DFT results

underdense amorphous InGaZnO<sub>4</sub> of density 5.24 g/cm³, O atom (bonded to 1 Ga and 2 Zn; 3.43 Å from the defect) at interstitial H (charge -1; as a hydroxyl; nearest metals Ga at 2.5 Å, Zn at 2.5 Å, In at 2.7 Å, Zn at 3.0 Å and In at 3.1 Å) by LAK on r2SCAN geometries (remark: such values missed their lab check; a learned potential made the glass; it may ionize in a larger cell; metals trap two of the electrons, and in HSE06 such forms are almost never as stable as charge +1; includes a lasting rearrangement of the glass) -> quadrupole coupling C_Q of ¹⁷O 4.67 MHz
amorphous indium zinc oxide with an atomic In:Zn ratio of 2:1, O atom (bonded to 2 In and 1 Zn; to 3 In and 1 Zn without the defect; 1.66 Å from the defect) at interstitial H (charge -1; as a hydroxyl; nearest metals In at 2.5 Å, Zn at 2.6 Å, In at 2.7 Å, In at 2.9 Å and In at 2.9 Å) by LAK on r2SCAN geometries (remark: such values missed their lab check; a learned potential made the glass; it may ionize in a larger cell; metals trap two of the electrons, and in HSE06 such forms are almost never as stable as charge +1; includes a lasting rearrangement of the glass) -> quadrupole coupling C_Q of ¹⁷O -3.89 MHz
a-Ga<sub>2</sub>O<sub>3</sub>, O atom (bonded to 3 Ga; 2.68 Å from the defect) (the lower in coupling of 2 such) at an O vacancy holding one H (charge -1; as H on metal; the missing O was bonded to 3 Ga; nearest metals Ga at 1.6 Å, Ga at 1.6 Å, Ga at 2.1 Å, Ga at 3.3 Å and Ga at 3.4 Å) by HSE06 on r2SCAN geometries (remark: such values missed their lab check; a learned potential made the glass; metals trap two of the electrons, and in HSE06 such forms are almost never as stable as charge +1) -> quadrupole coupling C_Q of ¹⁷O 4.71 MHz